DFT results

According to r2SCAN meta-GGA, YIr2Ge2 in P4/nmm has a unscreened plasma energy of free electrons of 3.95 eV, a least unscreened plasma energy over polarisations of 2.21 eV, a lowest plasmon of 19.12 eV, a plasmonic quality −ε1/ε2 at 633 nm of 0.07, a sunlight absorbed by an opaque piece of 45 % and a daylight through a 10 nm film of 29 %.
According to r2SCAN meta-GGA, Co2NiZnN in P4/mmm has a mean Bader basin volume (Co) of 10.6 Å³, a mean Bader basin volume (Ni) of 10.8 Å³, a mean Bader basin volume (Zn) of 12.2 Å³ and a mean Bader basin volume (N) of 7.8 Å³.
At the r2SCAN meta-GGA level, Pt4GaSi in P4/mmm shows a mean Bader charge (Pt) of -0.64 e, a mean Bader charge (Ga) of 0.93 e and a mean Bader charge (Si) of 1.63 e.
According to r2SCAN meta-GGA, CaAlNpO6 in P-31c has a mean electron mass of 28.00 m_e.
At the r2SCAN meta-GGA level, Ta4Fe3Ru in P4/mmm shows an elastic constant (C11) of 331 GPa, an elastic constant (C12) of 172 GPa, an elastic constant (C13) of 172 GPa, an elastic constant (C33) of 336 GPa, an elastic constant (C44) of 81.0 GPa and an elastic constant (C66) of 78.4 GPa.
At the r2SCAN meta-GGA level, HfRhAl5 in P4/mmm shows an interband ε2 (3 eV) of 15 and an interband ε2 (5 eV) of 11.
According to r²SCAN+SOC, RbKSrH4 in I4mm has a valence spin splitting of 5 meV and a conduction spin splitting of 0.00 meV.
At the r²SCAN shifted to the HSE06 gap+SOC level, AgGaI3Br in P1 shows a refractive index at long wavelengths of 2.06, an electronic permittivity of 4.24, a refractive index at 589 nm of 2.15, a birefringence at long wavelengths of 0.055, a birefringence at 589 nm of 0.070 and a Abbe number of 16.
According to r2SCAN meta-GGA, LiVO2(TeO3) in P2_12_12_1 has a distance to the next valence band of 0.03 eV.
At the r²SCAN+rVV10 level, Ba3Ca2As4 in C2/m shows an energy of formation of -1.32 eV/atom.
At the r²SCAN+rVV10 level, FrLuTe4 in P4/nbm shows a band centre from the valence band top (filled shells, Te 5p) of -3.20 eV.
At the r2SCAN meta-GGA level, Y5Au2Sb in I4/mcm shows a field gradient Vzz (Sb) of -5.23 ×10²¹ V/m², a field gradient's asymmetry (Sb) of 0.00, a quadrupole coupling size (Sb) of 68.7 MHz and a highest NQR line (Sb) of 20.6 MHz.
At the r2SCAN meta-GGA level, LiNpO2(AsO4) in P-1 shows a mean electron mass of 4.30 m_e.
According to r2SCAN meta-GGA, celestine (SrSO4) in Pnma has a density of 3.96 g/cm³. In the lab, SrSO4 (Pnma) shows a density of 3.96 g/cm³ (288 to 298 K).
At the r²SCAN+SOC level, NaAg2IrCl6 in R-3 shows a valence spin splitting of 0.00 meV, a valence spin splitting coefficient α of 0.00 eV Å, a conduction spin splitting of 0.00 meV and a conduction spin splitting coefficient α of 0.00 eV Å.
According to r2SCAN meta-GGA, Y3Zn3Ga2 in Cmcm has a width of hyperbolic range of 0.00 eV and a mean interband ε2 from 800 to 2500 nm of 38.